DFT results

compound, symmetry, case, theory, remark, result, measured
Ru15B24P, P3m1, dilute P solute, r²SCAN, with the P on B, heat of solution of the dopant 0.55 eV; heat of solution of the dopant at saturation 1.42 eV; change of volume by one atom of the dopant 7.5 Å³; binding energy of the dopant with a vacancy 0.42 eV, -
tetragonal BaIn4, I4/mmm, -, r2SCAN+rVV10, -, elongation of the equilibrium shape 1.09; flatness of the equilibrium shape 1; mean surface energy of the equilibrium shape 0.68 J/m²; formation energy of a 5 nm particle -0.356 eV per atom; sphericity of the equilibrium shape 0.94; share of the equilibrium shape on {001} 1.1 %, -
monoclinic Sr17Cu18AgP18, C2, -, HSE06, -, calculated band gap 0.0 eV, -
tetragonal Li4Ag4Au, I4/mmm, -, r²SCAN, -, shear modulus 22 GPa; Young's modulus 60 GPa, -
tetragonal MgAs2, I4122, -, "r2SCAN's bands and phonons, by Fröhlich's formula", -, "Fröhlich coupling α of the more strongly coupled carrier, with r2SCAN's phonons 0.4", -
monoclinic Nd2NiRu, P21/m, -, r²SCAN, -, formation energy -0.2 eV per atom, -
MnP-type PdSi(011) slab, -, -, r²SCAN, -, adsorption energy of H by r2SCAN -0.66 eV, -
rocksalt SrO, -, -, "r2SCAN (on a learned potential's structures, which DFT didn't relax again where its forces were small, with any size correction from that potential's own relaxations)", -, migration barrier for interstitial H in all three directions 0.798 eV, -
monoclinic Li3Ni4CrO8, C2/m, -, r2SCAN+U, -, formation energy -1.7 eV per atom, -
YMg2Au3, P-3m1, (10-14) surface, r²SCAN, -, surface energy 1.0 J/m², -
tetragonal Ba5Y8Mn4O21, I4/m, -, r2SCAN+U, -, volume 15 Å³ per atom, -
monoclinic Sc5S7, C2/m, -, r²SCAN, -, formation energy -2.2 eV per atom, -
Nd2ZnPtO6, P21/c, -, HSE06, -, density 8.73 g/cm³; energy above competing phases -4 meV/atom, -
LiScSb, P4/nmm, -, r2SCAN+rVV10, the magnetic order is undecided, net magnetic moment 0.3 μB per atom, -
orthorhombic Mg5Au2, Ibam, -, RPBE, -, adsorption energy of H by RPBE -0.18 eV, -
orthorhombic BiInTe, Pnma, -, HSE06, -, calculated band gap 1.1 eV, -
monoclinic Cu2HgSnTe3S(010) slab, Cm, -, RPBE, "on the CuTe2 side of (010), next to Cu and Te", barrier to splitting gaseous H2 in RPBE 1.03 eV; transition-state energy for splitting H2 in RPBE 1.03 eV; energy of H2's fragments side by side in RPBE 0.69 eV, -
fcc Zr(100) slab, -, -, r²SCAN, -, surface energy 1.5 J/m², "Zr (α (hcp), P63/mmc): mean surface energy = 1.9 J/m²"
Pd4Au3, Immm, interstitial B, r²SCAN, -, binding energy of one added B atom 0.89 eV; volume that one added B atom takes up 9.1 Å³; change of the cell's net moment with one B atom added 0.00 μB, -
trigonal HoCuSeS(10-12) slab, P3m1, -, "HSE06, with the vacuum from r2SCAN+rVV10", 4f levels left out, ionisation energy by HSE06 at the most stable face 5.34 eV; electron affinity by HSE06 3.20 eV, -
rhombohedral LuGa(BO3)2(10-14) slab, R-3, -, r²SCAN, -, ionization potential 7.0 eV, -
half-Heusler TaRhSn, -, -, r²SCAN, -, formation energy -0.5 eV per atom, -
tetragonal AgCu2PSe4(001) slab, I-42m, -, r2SCAN+rVV10, -, surface energy 0.5 J/m², -
monoclinic Ca2Cu2Si, C2/c, -, r²SCAN, -, formation energy -0.3 eV per atom, -